Calculated properties

| Formula | Symmetry | System | Method | Remark | Result |
|---|---|---|---|---|---|
| hafnium nitride | Fm-3m | V_Hf–I complex, I coordinated by 6 N and 12 Hf | r2SCAN | not checked against measurements; the lowest interstitial has a host atom off its site, which may take a high barrier to reach; the small cell strains the interstitial, raising its energy | binding energy Eb between the vacancy and the I interstitial (zero-point vibrations omitted, positive if binding is favourable) 6.93 eV; ZPE-corrected binding energy of interstitial iodine to the vacancy (positive for attraction) 6.95 eV |
| Al3Ni2 | P-3m1 | V_Ni–I complex, 4 Ni and 5 Al neighbouring I, after migration of one Al from its own sublattice to that of Ni | r2SCAN+rVV10 on rescaled r2SCAN geometries | not checked against measurements; the lowest interstitial has a host atom off its site, which may take a high barrier to reach; in the undisturbed crystal it would dissolve less, bind to vacancies much more strongly and perhaps move faster | binding energy Eb between the vacancy and the I interstitial (zero-point vibrations omitted, positive if binding is favourable) 1.30 eV; I–vacancy binding energy (relative to interstitial I, positive for attraction, with r2SCAN ZPE correction) 1.30 eV |
| iridium monosilicide | Pnma | V_Ir–I complex, I coordinated by 6 Si and 4 Ir | r2SCAN | not checked against measurements; the lowest interstitial has a host atom off its site, which may take a high barrier to reach; the small cell strains the interstitial, raising its energy | binding energy Eb between the vacancy and the I interstitial (zero-point vibrations omitted, positive if binding is favourable) 2.06 eV; ZPE-corrected binding energy of interstitial iodine to the vacancy (positive for attraction) 2.06 eV |
| dititanium nitride | P4_2/mnm | V_N–I complex, I adjacent to 8 Ti and 3 N, with off-site displacement of host Ti | RPBE on rescaled r2SCAN geometries | not checked against measurements; the lowest interstitial has a host atom off its site, which may take a high barrier to reach; in the undisturbed crystal it would dissolve less, bind to vacancies more strongly and perhaps move faster; the small cell strains the interstitial, raising its energy | binding energy Eb between the vacancy and the I interstitial (zero-point vibrations omitted, positive if binding is favourable) 1.19 eV; I–vacancy binding energy (relative to interstitial I, positive for attraction, with r2SCAN ZPE correction) 1.19 eV |